{"compound": "monoclinic HfO2", "space_group": "P21/c", "system": "Nb on Hf's site next to Zr on Hf's site, charge 0, spin 1/2, about C1 symmetry, nucleus: Zr with 7 O at 2.04 to 2.27 Å, part of the defect, 3.92 Å from the atom with the most spin", "method": "r2SCAN on HSE06 geometries", "N↑ − N↓ in the atom's Voronoi cell [electrons]": 0.016}
{"compound": "NbC", "space_group": "Fm-3m, cubic", "system": "Sc-for-Nb substitution", "method": "DFT (r2SCAN)", "remark": "not checked against measurements", "Sc impurity formation energy, referenced to bulk Sc and bulk Nb [eV]": -0.93}
{"compound": "PbS", "space_group": "Fm-3m, cubic", "system": "mode I cleavage on (111), fracture surfaces ending in Pb and S layers respectively, originally 1.73 Å apart", "method": "DFT (r2SCAN)", "traction at a rigid opening displacement of 0.15 Å [GPa]": 4.99, "traction at a rigid opening displacement of 0.3 Å [GPa]": 9.05, "traction at a rigid opening displacement of 0.45 Å [GPa]": 12.1, "traction at a rigid opening displacement of 0.6 Å [GPa]": 14.2, "traction at a rigid opening displacement of 0.8 Å [GPa]": 15.8, "traction at a rigid opening displacement of 0.95 Å [GPa]": 16.1}
{"compound": "zinc-blende InP", "space_group": "F-43m", "system": "Mo on In's site, in its lowest form at each charge", "method": "DD-r2SCAN", "remark": "the spin is unsure", "relaxation volume ΔV_rel of the 0 charge state [Å³]": -9.8, "strain derivative of the formation energy in charge state 0 under tensile biaxial strain in the (001) plane [meV/%]": 40, "slope of defect formation energy vs. axial tensile strain, uniaxial stress in the [110] direction, q = 0 [meV/%]": 20}
{"compound": "6-layer MoS2 stacked AbA CaC AbA CaC AbA BcB from the bottom up", "system": "sites labeled bottom to top, uppercase for anions and lowercase for cations", "method": "r2SCAN+rVV10", "remark": "not checked against measurements", "site-averaged electrostatic potential difference φ_5 − φ_4 (layers indexed bottom to top) [mV]": -55.6, "transferred electron density Δn from layer 4 (lower) to layer 5 (upper) [×10¹² cm⁻²]": 1.78, "site-averaged electrostatic potential difference φ_6 − φ_5 (layers indexed bottom to top) [mV]": -62.3, "transferred electron density Δn from layer 5 (lower) to layer 6 (upper) [×10¹² cm⁻²]": 1.77}
{"compound": "substitutional N on the O site in amorphous Ga-Zn-O (Ga:Zn = 2:1)", "system": "mean over 6 substitution sites with 3 Ga nearest neighbours of the replaced O", "method": "hybrid DFT (HSE06)", "remark": "a learned potential made the glass; not checked against measurements, and a related check on crystals missed; the RPA puts such levels lower in energy", "(+/-) level's depth below the conduction band minimum [eV]": 1.53}
{"compound": "fluorinated bixbyite In2O3(111), with 3.4 F per nm²", "system": "ligand transfer F* + Al(CH3)3 → CH3* + AlF(CH3)2, which hands CH3 to a top In atom (originally bonded to 3 O and 3 F; already with 1 CH3 in place of as many F), 1.78 nm² cell", "method": "RPBE//r2SCAN+rVV10", "remark": "r2SCAN+rVV10 missed its lab check on barriers; a higher saddle may lie on the way; other bonds change too; the barrier may be largely the molecule's release from another site", "ΔETS (relative to the separated reactants) [eV]": 0.92, "activation energy of the reverse reaction, measured from the adsorbed products [eV]": 2.25}
{"compound": "elementary step C2H5* + * → CH3* + CH2* on Ir(100)", "method": "optB88-vdW//rev-vdW-DF2", "remark": "not checked against measurements", "ΔE of reaction with adsorbates at infinite separation [eV]": -0.11}
{"compound": "one H sitting in an O vacancy of amorphous In-Hf oxide having In:Hf = 5:1", "system": "sample size 10 (sites that can act as electron traps), Fermi level at EC", "method": "DD-PBE0", "remark": "a learned potential made the glass; not checked against measurements", "percentage of sites with q = +1 as the lowest-energy charge state [%]": 90, "percentage of sites with q = -1 as the lowest-energy charge state [%]": 10}
{"compound": "Rh(111) with no preadsorbed species", "system": "band of the skeletal bend at C bonded to Ni and O (mixed with the skeletal bend at Ni bonded to three C and three Rh; 2 modes per cell) at the reacting site after the step Ni(CO)4 → Ni(CO)3* + CO*, supercell cross-section 1.0 nm²", "method": "r2SCAN+rVV10", "remark": "such values missed their lab check in r2SCAN+rVV10; the product may have lower forms", "intensity-weighted average harmonic wavenumber [cm^-1]": 405}
{"compound": "the gas-phase protolysis Mo(CH3O)2Cl2 + CH3OH → Mo(CH3O)3Cl + HCl", "method": "collision-limit rate theory on ωB97M-V//ωB97X-D3(BJ)", "remark": "this method missed its lab check on rates; no saddle was found, and the real rate may be far lower", "log10 of an upper limit on the rate constant (cm³ molecule⁻¹ s⁻¹) at 100 °C in the high-pressure limit": -13.8, "log10 of an upper limit on the rate constant (cm³ molecule⁻¹ s⁻¹) at 200 °C in the high-pressure limit": -13.1, "log10 of an upper limit on the rate constant (cm³ molecule⁻¹ s⁻¹) at 300 °C in the high-pressure limit": -12.7, "log10 of an upper limit on the rate constant (cm³ molecule⁻¹ s⁻¹) at 400 °C in the high-pressure limit": -12.4}
{"compound": "wurtzite AlN", "space_group": "P63mc", "system": "C on N's site next to Hf on Al's site, in its lowest form at each charge", "method": "DD-r2SCAN", "remark": "not checked against measurements", "minimum principal component of the elastic dipole tensor, charge state -1, Fermi level at the valence band maximum (positive for expansion) [eV]": 8.5, "P2 (principal elastic dipole components ordered P1 ≤ P2 ≤ P3, positive = expansive), q = -1, EF = E_VBM [eV]": 24.0, "elastic dipole tensor, max. principal value (q = -1, EF at VBM, > 0 for expansion) [eV]": 25.2}